DFT results

RuIr<sub>4</sub> [No. 87], (100) face, 15.1 Å thick film
functional: MGGAC
vacuum work function: 5.07 eV

La<sub>5</sub>PtZn<sub>4</sub> [No. 123], (101) face, 14.5 Å thick film
functional: optB88-vdW
vacuum work function: 3.23 eV

YCuP [No. 109], (110) face, 4.1 Å thick film
functional: r2SCAN+SOC
vacuum work function: 3.23 eV

HfZrTa<sub>2</sub>Se<sub>8</sub> [No. 12], 2D form, 2-layer slab
functional: r2SCAN+D3(BJ)
vacuum work function: 5.00 eV

Ga<sub>6</sub>Te<sub>5</sub>Se, Ge at the Ga position (site 2 of 6) in a sheet, 1-in-18 replacement
functional: DFT-PBEsol
remark: doubtful
vacuum work function: 4.18 eV

MgHf<sub>2</sub>Ir<sub>3</sub> [No. 123], (110) face, 4.4 Å thick film
functional: DFT-PBEsol
vacuum work function: 4.18 eV

Au<sub>8</sub>ZnAl<sub>2</sub> [No. 2], (001) face, 13.2 Å thick film
functional: DFT-PBEsol
vacuum work function: 4.92 eV

Sc<sub>4</sub>RhAu<sub>2</sub>Ag [No. 166], (11-20) face, 9.4 Å thick film
functional: HSE03
vacuum work function: 3.52 eV

Mg<sub>2</sub>Sc<sub>2</sub>Zr, (001)-oriented film, film thickness ~11 Å, plane indexed on the ordered lattice, Ag replacing the outermost Mg atoms
functional: DFT-PBEsol
vacuum work function: 4.09 eV

Rh<sub>3</sub>Sn<sub>4</sub> [No. 166], (10-11) face, 3.5 Å thick film
functional: hybrid DFT (HSE06)
vacuum work function: 4.43 eV

Sc<sub>3</sub>NiZn<sub>2</sub> [No. 65], (010) face, 13.7 Å thick film
functional: DFT-PBEsol
vacuum work function: 3.96 eV

Ti<sub>2</sub>MnTe<sub>6</sub>, neutral Te vacancy (next to 1 Mn and 2 Ti) in a sheet, 27-site supercell
functional: DFT (r2SCAN)
remark: doubtful
vacuum work function: 4.68 eV

La<sub>2</sub>Pd<sub>6</sub>Zn [No. 164], (10-11) face, 7.6 Å thick film
functional: r2SCAN+SOC
vacuum work function: 2.82 eV

Ti<sub>2</sub>Ag<sub>5</sub> [No. 139], (110) face, 4.1 Å thick film
functional: hybrid DFT (HSE06)
vacuum work function: 4.01 eV

NaCl-type tin selenide, (110) face, 14.7 Å thick film
functional: DFT-PBEsol
vacuum work function: 4.14 eV
measured: SnSe (Pnma): work function 3.9 eV

PtCu [No. 141], (001) face, 3.8 Å thick film
functional: DFT (r2SCAN)
vacuum work function: 5.34 eV

tetragonal VIr, (101) face, 4.4 Å thick film
functional: r2SCAN+D3(BJ)-ATM
vacuum work function: 4.66 eV

Pd<sub>7</sub>Cu<sub>4</sub>In [No. 2], (001) face, 13.2 Å thick film
functional: WC
vacuum work function: 4.93 eV

Ti<sub>4</sub>Rh<sub>5</sub>Al [No. 123], (110) face, 8.2 Å thick film
functional: DFT-PBEsol
vacuum work function: 4.39 eV

Ti4CP2N [P-3m1], (11-20) surface, 7.8 Å film
functional: HSEsol
vacuum work function: 4.13 eV

Ni<sub>3</sub>Fe [No. 166], (11-20) face, 7.4 Å thick film
functional: hybrid DFT (HSE06)
remark: doubtful: the run may have ended in a false, metastable or unconverged electronic or spin state
vacuum work function: 4.07 eV

OsTe2 [Pnnm], (010) surface, 12.8 Å film
functional: DFT (LDA)
vacuum work function: 4.94 eV

ZnAl [P4/mmm], (110) surface, 7.9 Å film
functional: rev-vdW-DF2
vacuum work function: 4.51 eV

titanium disulfide (TiS<sub>2</sub>), Bi at the Ti position in a sheet, 1-in-12 replacement
functional: hybrid DFT (HSE06)
vacuum work function: 6.50 eV